| Formula | Case | Theory | Remark | Result |
|---|---|---|---|---|
| amorphous In-Ga mixed oxide with a molar In-to-Ga ratio of 2:1 | O atom (bonded to 2 In and 1 Ga; 3.28 Å from the defect) at an O vacancy (charge 0; the missing O was bonded to 1 In and 2 Ga; nearest metals In at 1.5 Å, Ga at 1.9 Å, In at 3.2 Å, Ga at 3.2 Å and Ga at 3.4 Å) | r2SCAN | such values missed their lab check; a learned potential made the glass; includes a lasting rearrangement of the glass | nuclear quadrupole coupling constant C_Q of ¹⁷O 5.21 MHz; asymmetry ηQ of the quadrupole coupling tensor 0.14 |
| amorphous In-Ga mixed oxide with a molar In-to-Ga ratio of 1:5 | O atom (bonded to 1 In and 2 Ga; 3.93 Å from the defect) at an O vacancy (charge +2; the missing O was bonded to 3 Ga; nearest metals Ga at 2.2 Å, Ga at 2.3 Å, Ga at 2.3 Å, Ga at 3.4 Å and In at 3.4 Å) | r2SCAN | such values missed their lab check; a learned potential made the glass | nuclear quadrupole coupling constant C_Q of ¹⁷O 4.76 MHz; asymmetry ηQ of the quadrupole coupling tensor 0.40 |
| amorphous Ga-Zn mixed oxide with a molar Ga-to-Zn ratio of 2:1 | O atom (bonded to 2 Ga and 1 Zn; 3.42 Å from the defect) at an O vacancy with one H 2.2 Å away (charge -1; as H on metal; the missing O was bonded to 2 Ga and 1 Zn; the metals nearest to the vacant site are Ga at 1.2 Å, Zn at 1.9 Å, Ga at 2.4 Å, Ga at 2.7 Å and Zn at 3.1 Å) | HSE06 on r²SCAN geometries | such values missed their lab check; a learned potential made the glass; metals trap two of the electrons | nuclear quadrupole coupling constant C_Q of ¹⁷O 6.50 MHz |